Computed values

When an O atom (bonded to 1 Ge at 1.73 Å and 1 Hf at 2.14 Å with an angle of 135°; 1.2 Å into the amorphous HfO2 from the interface) in a stack of HfO2 on (001) germanium is calculated with PBEsol ΔSCF on HSE06 geometries (remark: atoms' shifts narrowly missed their lab check; one small model of the interface), the O 1s BE shift (reference: mean peak position inside the amorphous HfO2 film) is -0.15 eV, the initial-state contribution to the O 1s core-level shift relative to the mean line inside the amorphous HfO2 is 0.32 eV and the screening contribution to the O 1s binding energy shift relative to the average in the amorphous HfO2 interior is -0.47 eV.
When an O atom (of a hydroxyl; neighbours Zn at 1.91 Å (which has 4 O), Ga at 2.13 Å (5 O), In at 2.31 Å (6 O); H at 0.979 Å; 0.98 Å from the defect) at interstitial H (charge +1; as a hydroxyl; nearest metals Zn at 2.2 Å, In at 2.5 Å, In at 2.6 Å, Ga at 2.6 Å and In at 2.7 Å) in amorphous-phase InGaZnO4 is calculated with HSE06 ΔSCF on r2SCAN geometries (remark: a learned potential made the glass; without the cell's charged background, about 0.2 eV higher per unit of positive charge), the O 1s core-level shift (CLS) from the mean O binding energy in the pristine film is 1.98 eV.
When an O atom (neighbours Zn at 1.95 Å (which has 4 O), In at 2.11 Å (5 O), In at 2.15 Å (6 O), In at 2.20 Å (6 O); 2.27 Å from the defect) at an O vacancy holding one H (charge +1; as H on metal; the missing O was bonded to 1 In and 3 Zn; nearest metals Zn at 2.0 Å, Zn at 2.1 Å, Zn at 2.4 Å, In at 2.5 Å and In at 3.0 Å) in amorphous In-Ga-Zn oxide (In:Ga:Zn = 3:1:1) is calculated with r2SCAN ΔSCF (remark: not checked against measurements; a learned potential made the glass; without the cell's charged background, about 0.2 eV higher per unit of positive charge), the O 1s core-level shift (CLS) from the mean O binding energy in the pristine film is 0.41 eV.
When an O atom (bonded to 3 Si at 1.75 to 1.78 Å; 1.8 Å from the defect's centre; 4.0 Å into the amorphous SiO2 from the interface at the Si face (0001) of 4H-SiC) at a Si dangling bond (backed by three O) (charge +1; 4.3 Å into the amorphous SiO2 from the interface at the Si face (0001) of 4H-SiC) in a stack of SiO2 on the (0001) and (000-1) surfaces of 4H-SiC is calculated with HSE06 ΔSCF (remark: atoms' shifts narrowly missed their lab check; one small model of the interface), the defect-induced shift in the O 1s binding energy of the same atom is 2.89 eV.